DFT results

With r2SCAN, we obtain for VFe₁₄Al(201) in #65 an E_surf of 2.6 J m-2.
With r2SCAN+U, we obtain for Mg₅O₂(AsO₄)₂ in #2 a mean atomic volume of 12 A^3/atom.
Calculations on Pb₂HfZrO₆(201) in #8 with r2SCAN yield an E_surf of 1.2 J m-2.
Calculations on CuZn₂AlS₄ in #121 with ensemble Monte Carlo (on r2SCAN's valleys corrected by HSE06) yield a transient electron drift velocity averaged over the initial 50 nm at 100 kV/cm of 1.98 10⁷ cm/s and an electron drift velocity at 100 kV/cm of 1.61 10⁷ cm/s.
Calculations on MgIn2S4 in Fd-3m with HSEsol yield a magnetic moment of 0.0 μB/atom.
Calculations on zircon-type LuVO₄ in #141 with HSE06, with r2SCAN's spin-orbit correction yield a computed energy gap of the photodiode's absorbing layer of 4.48 eV.
Calculations on Ba3Ag2Au3 in Cmcm with r2SCAN yield an electron–phonon coupling constant times mean square phonon energy of 17.08 meV² and a r2SCAN logarithmically averaged phonon energy ħω_log of 6.0 meV.
With r2SCAN, we obtain for Au₂Cd₃In in #26 a square root of the Fermi-surface average of v_F² of 9.45 10⁵ m/s, an a-axis plasma frequency of 6.05 eV, a b-axis plasma energy ħω_p of 4.92 eV and a plasma frequency for light polarized along c of 5.36 eV.
With r2SCAN, we obtain for AcGe₃ in #194 a density of 7.82 g/cm^3, a decomposition energy (negative if stable) of 87 meV/atom, a cohesive energy per atom of 4.24 eV atom⁻¹ and a N(E_F) of 0.41 per eV per atom.
With r2SCAN, we obtain for Ag₆Cd(21-31) in #148 an E_surf of 0.9 J m-2.
Calculations on La₂Ti₂O₇ in #36 with HSE06 yield a magnetic moment of 0.0 μB/atom.
With r2SCAN+rVV10, we obtain for Fe₇Ga in #123 a mean atomic volume of 12 A^3/atom.
With Boltzmann equation in r2SCAN+rVV10, with Ga's mass set to 114.8, we obtain for Ga2SnTe in I-42d (temperature: 300, mass of: Ga, mass: 114.8) a share of κ_lat due to interband phonon tunnelling at 300 K (r2SCAN, Boltzmann equation, mass substitution on one element) of 1.96 %, a 4-phonon to total scattering rate ratio τ_4ph⁻¹/τ_tot⁻¹ for heat-carrying modes with one element's mass rescaled (phonon BTE, r2SCAN, 300 K) of 13.9 %, a phonon MFP at 50% κ_L accumulation at 300 K from the r2SCAN BTE with the atomic mass of one element modified of 106.3 nm, an a-axis lattice thermal conductivity κ_lat at 300 K with mass substitution on one element (r2SCAN, phonon BTE) of 7.22 W/mK, a κ_l,b (300 K, BTE, r2SCAN, mass substitution on one element) of 7.22 W/mK and a phonon thermal conductivity in the c direction at 300 K from the BTE with r2SCAN force constants and one element assigned a different mass of 6.16 W/mK.
With r2SCAN, of the electrons alone, at long wavelengths, we obtain for clinoenstatite (MgSiO3) in P21/c an optical birefringence of 0.010 and a real part of the refractive index of 1.655. In the lab, it shows a size of the birefringence of 0.009 (clinoenstatite, single crystal, at 589 nm) and a refractive index of 1.66 (clinoenstatite, at 589 nm).
With r2SCAN+rVV10, we obtain for K2WO4 in C2/m a magnetic moment of 0.0 μB/atom.
Calculations on SrNi₂Ir₃ in #191 (wavelength: 633, thickness: 10) with PBEsol, for the best-conducting or the mean polarisation (remark: above a zero of ε1 at 6.93 eV that is too damped to count) yield an energy of the first plasmon for the polarisation of highest conductivity or averaged over polarisations of 13.80 eV.